Calculated properties

When gaseous GaH2(OH) (name: dihydrido(hydroxo)gallium) is calculated with binary-encounter-Bethe (BEB) theory on Hartree-Fock orbitals with an ωB97M-V threshold (remark: not checked against measurements), the peak total electron-impact ionization cross section is 5.41 Å² and the electron energy at the peak of the ionization cross section is 84 eV.

We ran RPBE on rescaled rev-vdW-DF2 geometries on substitutional Mo at the Ir site 2.3 Å below the Al/Ir-terminated IrAl(110) surface (remark: the same calculation in rev-vdW-DF2 missed its lab check on pure metals) and found that its substitution energy (Mo taken from solid Mo, Ir returned to solid Ir) is 2.34 eV and its segregation energy (from the like site 4.4 Å deep, negative if this site is favored) is 0.20 eV.

We ran DFT-r2SCAN on a Ga atom (bonded to 5 O at 1.86 to 2.06 Å) in amorphous In-Ga-Zn oxide (In:Ga:Zn = 1:2:1) (defect-free, quenched sample 1) (remark: such values missed their lab check; a learned potential made the glass) and found that its quadrupole coupling C_Q of ⁷¹Ga is -11.2 MHz and its field-gradient asymmetry η is 0.74.

We ran PBE0-D3(BJ)//ωB97X-D3(BJ) on the gas-phase dissociative ionization e⁻ + i-C3F7I → i-C3F7⁺ + I + 2 e⁻ (parent molecule: heptafluoro-2-iodopropane) and found that its thermochemical threshold energy at 0 K is 12.06 eV.

We ran rev-vdW-DF2 on Cu(111) with adsorbed GaCl and no other surface species or termination layer (adsorbed as the whole molecule, 1.14 per square nanometre) and found that its shortest bond from adsorbate Ga to surface Cu is 2.43 Å.

When the gas-phase reaction Y(SiH3)Cl2 → YCl2 + SiH3 is calculated with PBE0-D3(BJ), the Y-Si distance to the leaving ligand in the reactant is 2.892 Å, the total Wiberg-Mayer bond order to the leaving ligand is 0.79, the relaxed force constant of the bond that breaks is 87 N/m, the Bader charge on the leaving ligand in the reactant is -0.61 e and the electronic dissociation energy to unrelaxed fragments is 243 kJ/mol.

When a Cl atom (bonded to Ga) of intact adsorbed GaCl3 on bare Ir(111) slab (surface coverage 0.98 nm⁻²) is calculated with r2SCAN on r2SCAN+rVV10 geometries (remark: at best metastable, as a reacted form is lower), the Bader charge of Cl (ground state) is -0.55 e.

We ran DFT-r2SCAN on Lu2Zn17 [R-3m] (r2SCAN structure) and found that its mean Fermi velocity is 7.95 ×10⁵ m/s.

We ran r2SCAN-D4//ωB97M-V on the gas-phase reaction GaBr3 + H2O → GaBr2(OH) + HBr (remark: not checked against measurements; the saddle lies below the separated products; the barrier from the reactants' complex may be much higher) and found that its activation enthalpy at 298 K (one step, from separated reactants) is 27.4 kJ/mol.

When a Ga atom (bonded to 4 O; 2.92 Å from the defect) at an O vacancy holding one H (charge +1; as H on metal; the missing O was bonded to 1 In, 2 Ga and 1 Zn; nearest metals Ga at 1.8 Å, Zn at 1.9 Å, In at 2.6 Å, Ga at 2.9 Å and Ga at 3.3 Å) in amorphous indium gallium zinc oxide with an atomic ratio of In:Ga:Zn = 1:3:6 is calculated with LAK on r2SCAN geometries (remark: such values missed their lab check; a learned potential made the glass; includes a lasting rearrangement of the glass), the quadrupole coupling C_Q of ⁷¹Ga is 20.3 MHz.

We ran HSE06 ΔSCF on r2SCAN+rVV10 geometries on an O atom (in ClMoO2; bonded to Mo, and to Hf of the surface; O-Mo 1.76 Å, O-surface Hf 2.29 Å) of the adsorbed product of the step MoO2Cl2 → MoO2Cl* + Cl* on bare monoclinic HfO2(-111) (coverage 0.76 per nm²) (remark: not checked against measurements; the product may have lower forms) and found that its core-level O 1s binding-energy shift (relative to O bonded to Mo in gaseous MoO2Cl2) is -1.83 eV.

When H_S point defect in suspended monolayer 1T-ZrS2 is calculated with rev-vdW-DF2 (remark: depends on the cell's size; a lower bound, as the guest's own compounds aren't counted; not checked against measurements), the formation energy when neutral (Zr-rich, with H from H2 gas) is -0.16 eV and the formation energy when neutral (S-rich, with H from H2 gas) is 2.19 eV.

We ran transition-state theory on rev-vdW-DF2//r2SCAN+rVV10 on the reaction SiMe3Cl → SiC3H9* + Cl* (SiMe3Cl = chlorotrimethylsilane) on amorphous Al2O3 surface with an OH density of 7.2 nm⁻² (cell footprint 1.11 nm², gas pressure set to 10 Pa) (remark: this method missed its lab check on sticking probabilities; one patch of a glass that a learned potential made; the slab has a lower form; with estimated vibrations) and found that its log10 of the rate constant of the reaction from the adsorbed state in s⁻¹ (250 °C) is 3.0.

When a surface Ru atom (bonded to 9 Ru, and to C of the adsorbate; 1.2 Å below the adsorbate-free surface's top heavy atom; one of 2 alike) beside intact adsorbed MgCp2 on Ru(0001), with a quarter layer of O in hcp hollows (2×2) (coverage 0.99 per nm²) is calculated with r2SCAN+rVV10 (remark: partly dissociated, with a bond stretched by over 18%), the shortest bond length Ru-Ru is 2.60 Å, the longest bond length Ru-Ru is 2.73 Å and the bond length Ru-C (to the adsorbate) is 2.57 Å.

We ran DFT-r2SCAN on an In atom (neighbours O at 2.12, 2.14, 2.22, 2.28 and 2.32 Å; nearest metal Zn at 2.93 Å; 2.12 Å from the defect) with the most spin in its sphere at an O vacancy (charge +1; the missing O was bonded to 2 In and 2 Zn; nearest metals Zn at 2.0 Å, In at 2.1 Å, In at 2.3 Å, Zn at 2.5 Å and In at 3.2 Å) in amorphous indium gallium zinc oxide with an atomic ratio of In:Ga:Zn = 1:1:2 (remark: not checked against measurements; a learned potential made the glass; this method's Ga and In couplings were 30 to 70% too small in two measured radicals; the isotropic part lacks core polarization; this form is never the stable one in HSE06) and found that its isotropic ¹¹⁵In hyperfine coupling is 1697 MHz, its principal ¹¹⁵In hyperfine value (smallest in size) is 1654 MHz, its principal ¹¹⁵In hyperfine value (middle in size) is 1655 MHz and its principal ¹¹⁵In hyperfine value (largest in size) is 1781 MHz.

When Hf0.5Zr0.5O2 in the tetragonal P42/nmc phase (epitaxially strained to the (001) plane of the polar phase at 0% biaxial strain, in its own lowest-energy orientation, single Hf16Zr16O64 SQS) is calculated with r2SCAN+rVV10 (remark: not checked against measurements), the shortest edge of the pseudocubic cell is 5.040 Å, the middle edge of the pseudocubic cell is 5.063 Å and the longest edge of the pseudocubic cell is 5.250 Å.

When a substitutional Co dopant in α-aluminum is calculated with DFT-PBEsol (remark: this method missed its lab check), the change in formation energy at a hydrostatic volume change of -1.5% is -101 meV, the change in formation energy at a hydrostatic volume change of +1.5% is 100 meV, the change in formation energy at -2% biaxial strain in the (111) plane is -133 meV, the change in formation energy at +2% biaxial strain in the (111) plane is 147 meV, the change in formation energy at -1% strain under uniaxial stress along [100] is -15 meV and the change in formation energy at +1% strain under uniaxial stress along [100] is 26 meV.

We ran r2SCAN+rVV10 on scandium-doped wurtzite GaN (25% of cation sites) ((0001) layer biaxially strained by +2%, one quasi-random Ga36Sc12N48 structure, one polar domain) (remark: not checked against measurements) and found that its piezoelectric constant e33 is 2.09 C/m², its piezoelectric constant e31 is -0.40 C/m², its piezoelectric constant e15 is -0.16 C/m² and its piezoelectric constant e31,f of a clamped film is -1.43 C/m².

When GaEt3 adsorbed on bare Si0.5Ge0.5(100), with buckled dimers (p(2×2)) (adsorbed as the whole molecule, 0.82 per square nanometre) is calculated with r2SCAN+rVV10 (remark: one random arrangement of the alloy; at best metastable, as a reacted form is lower in r2SCAN+rVV10), the deformation energy of the surface is 0.14 eV, the deformation energy of the adsorbate is 0.52 eV, the interaction energy of the deformed adsorbate and surface is -1.91 eV and the nonlocal dispersion term of the adsorption energy is -0.51 eV.

We ran r2SCAN-D4/SMD//B3LYP-D4 on the Ti-O cleavage reaction in the wet etch of Ti silicate by aqueous HF2⁻ (model cluster Ti(OH)3-OSi(OH)3) (3 additional explicit waters, etchant concentration 1 mol/L, via initial coordination of the entering group to the metal) (remark: this method missed its lab check; the change with temperature is unreliable; the metal has fewer neighbors than in many solids, so may react far more easily than its film; the metal may hold too few waters; ωB97M-V's barriers on metals are below measured ones; forms with a further bridge, which can be much lower, were left out) and found that its log10 of the Eyring rate per bond in s⁻¹ (80 °C, 1 mol/L of etchant) is 6.4.

We ran r2SCAN + T-matrix and Boltzmann transport on Al-site Cr in w-aluminum nitride (q = +1, S = 2/2, without phonon–carrier scattering, orientational average) (remark: this method missed its lab check on dopants that give free carriers; the defect's scattering is probably a little low; leaves out scattering by the defect's spin or reorientation) and found that its threshold defect concentration (lowering the lattice thermal conductivity at 300 K by 10%) is 1.2e+19 cm⁻³ and its threshold defect concentration (lowering the lattice thermal conductivity at 300 K by 50%) is 1.9e+20 cm⁻³.

We ran DFT-HSE06 on Co on In's site in bixbyite In2O3 [Ia-3] (charge 0, spin 2, on the In site with 6 O at a mean 2.18 Å, about S6 symmetry, nucleus: In with 6 O at 2.17 to 2.19 Å, 5.07 Å from the atom with the most spin, mean of 6 alike) and found that its quadrupole coupling eQVzz/h of ¹¹⁵In is 154 MHz, its field-gradient asymmetry η is 0.08 and its net spin on the atom (in its Voronoi cell) is 0.000 electrons.

We ran binary-encounter-Bethe (BEB) theory on Hartree-Fock orbitals with an ωB97M-V threshold on gaseous Ni(acac)2 (name: bis(acetylacetonato)nickel) (remark: not checked against measurements; its ionization threshold is unsure; Hartree-Fock's electronic state may differ from DFT's; a ground state's spin is unsure; spin-contaminated) and found that its total electron-impact ionization cross section at 70 eV is 28.5 Å², its total electron-impact ionization cross section at 100 eV is 29.0 Å², its total electron-impact ionization cross section at 200 eV is 24.6 Å², its total electron-impact ionization cross section at 500 eV is 15.3 Å² and its total electron-impact ionization cross section at 1000 eV is 9.55 Å².

When the reaction Mo(NtBu)2(NMe2)2 → Mo(NtBu)(NMe2)2* + NtBu* (Mo(NtBu)2(NMe2)2 = bis(tert-butylimido)bis(dimethylamido)molybdenum) at a full inhibitor layer of (dimethylamino)trimethylsilane (bound by SiMe3(NMe2) → SiC5H14N* + ½ H2; 2.0 per nm²), less one molecule per cell, on Mo(110) (clean surface) (cell footprint 1.54 nm², gas pressure set to 10 Pa) is calculated with transition-state theory on rev-vdW-DF2//r2SCAN+rVV10 (remark: not checked against measurements; the inhibitors move aside, over an unknown barrier; the product can fall back, so it assumes a further step that takes 1 s; with estimated vibrations), the log10 of the net rate per site in s⁻¹, ignoring competing reactions (150 °C) is 0.9, the log10 of the net rate per site in s⁻¹, ignoring competing reactions (250 °C) is 0.7 and the log10 of the net rate per site in s⁻¹, ignoring competing reactions (350 °C) is 0.6.